Calculated properties

r2SCAN run on amorphous oxide of In and Zn in the atomic ratio 2:1, O atom (bonded to 4 In; 3.21 Å from the defect) at an O vacancy holding one H (charge -1; as H on metal; the missing O was bonded to 3 In and 1 Zn; nearest metals Zn at 1.8 Å, In at 1.8 Å, In at 2.2 Å, Zn at 2.9 Å and In at 3.2 Å) (remark: not checked against measurements; a learned potential made the glass; it may ionize in a larger cell; metals trap two of the electrons, and in HSE06 such forms are almost never as stable as charge +1; without the cell's charged background, about 0.2 eV higher per unit of positive charge; with the core hole its sign may differ) finished: initial-state O 1s binding-energy shift (relative to its element's mean in the defect-free film) = -0.07 eV, initial-state O 1s binding-energy shift (relative to the same atom without the defect) = 0.12 eV
r2SCAN+rVV10 run on rutile TiO2 with 2 Ti replaced by Al and 1 oxygen vacancy in a supercell of 24 formula units, lowest arrangement found, stress-free, space group Amm2 (remark: not checked against measurements) finished: share of O in the valence band edge = 0.98, share of Ti in the conduction band edge = 0.96
ωB97M-V//ωB97X-D3(BJ) run on gas-phase dissociation Mo(tBu)Cl5⁻ (rearranged) → MoCl5 + tBu⁻ (remark: not checked against measurements; far from the other functionals; spin-contaminated; lacks the spin-orbit correction) finished: dissociation energy at 0 K = 4.83 eV
RPBE run on interstitial N at the coincidence interface of Si-terminated CoSi2(111) with bcc Ta(110), one solute atom per 1.22 nm², matched at 5:8 surface cells, rotated by 24.7°, Ta strained by 0.5% and -1.5% (remark: not checked against measurements; an idealized interface, with no sites tried inside the Ta) finished: segregation energy from an interstitial site in bulk CoSi2 (negative if bound) (most stable site) = -3.52 eV
RPBE//r2SCAN+rVV10 run on otherwise H-terminated GaN(0001)-(2×2) with N adatoms, reaction SiH3* + H* → SiH4(g) (recombinative desorption) at an adatom and the nearest rest atom (N-SiH3 and Ga-H), surface cell area 1.05 nm² (remark: not checked against measurements) finished: reaction energy (to the separated products) = 2.75 eV, reaction energy (to the adsorbed products, before desorption) = 2.75 eV, desorption energy of the gaseous product = 0.01 eV
PBEsol run on β-Ga2O3 (C2/m), N on O's site next to a vacancy of O, in the lowest form on its migration path (remark: a rival form or path lies close; not checked against measurements) finished: lowest principal value of the elastic dipole (positive if it expands the crystal) (charge +1, Fermi level at the valence band top) = 1.2 eV, middle principal value of the elastic dipole (positive if it expands the crystal) (charge +1, Fermi level at the valence band top) = 3.9 eV, highest principal value of the elastic dipole (positive if it expands the crystal) (charge +1, Fermi level at the valence band top) = 6.5 eV
DD-RSH-CAM run on periclase (magnesium monoxide), Nb substitutional on Mg (remark: less sure for a partly filled d or f shell; the host's gap may be too wide) finished: transition level above valence band (+3/+2) = 3.79 eV, transition level below conduction band (+3/+2) = 4.73 eV, transition level above valence band (+2/+1) = 4.88 eV, transition level below conduction band (+2/+1) = 3.65 eV, transition level above valence band (+1/0) = 5.96 eV, transition level below conduction band (+1/0) = 2.57 eV
scalar-relativistic CCSD(T) run on Ne + Zn system (two neutral atoms in free space), lowest electronic state found, relative to the separated-atom limit (remark: not checked against measurements) finished: interaction energy (2.8 Å apart) = 0.096 eV, interaction energy (3 Å apart) = 0.049 eV